First-principles data

the barium strontium gold oxide BaSrAu<sub>4</sub>O<sub>4</sub> (I-4m2) was studied in SCAN+rVV10, where its conduction-band effective mass equals 0.15 m₀.
Within DFT (LDA), the strontium gold copper silicide SrAuCuSi<sub>2</sub> (I-4m2) is found to have a near-Fermi-level density of states (DOS, window half-width ≈ 0.2 eV) of 0.315 states/eV per atom.